- cubic ScAl3(110)/cubic BAs(110) interface: r²SCAN+rVV10 (remark: this method failed a lab check: work of separation) work of interfacial separation 1.87 J/m2
- MAX-phase Ti2AlN(10-10)/tetragonal TiAl(110) interface: r²SCAN+rVV10 work of interfacial separation 2.07 J/m2, minimum atom–atom distance between film and substrate 2.26 Å, Φ(Ti2AlN) − Φ(TiAl) -0.15 eV
- C49-TiSi2(021)/Si(110) interface with P substituted for Si, 1.19×10¹⁴ per cm²: DFT (r2SCAN) (remark: an idealized interface; this method failed its lab check) electron SBH 0.42 eV, Schottky barrier height for holes 0.36 eV
- amorphous Hf0.8Sr0.2O1.8/4H-SiC heterojunction: dielectric-dependent PBE0 (remark: a learned potential made the glass) calculated insulator bandgap Eg 6.337 eV